First-principles data

| Compound | System | Functional | Remark | r(Ge_attacked–Se_leaving) [angstrom] | Interatomic distance from the attacked Ge center to the Cl of the reacting molecule [angstrom] | Separation of the migrating hydrogen from the molecule-derived chlorine [angstrom] | Distance d(Se–H) between the leaving and transferred atoms [angstrom] |
|---|---|---|---|---|---|---|---|
| a-GeSe2 | reaction Ge-Se + HCl → Ge-Cl + H-Se of one molecule with one Ge-Se bond, post-reaction structure for a 2.36 Å scissile bond chosen as representative, where the attacked germanium had 4 Se ligands and the leaving selenium bound 2 Ge at 102° to the bond | r2SCAN+rVV10 | a learned potential made the glass | 3.09 | 2.18 | 4.55 | 1.48 |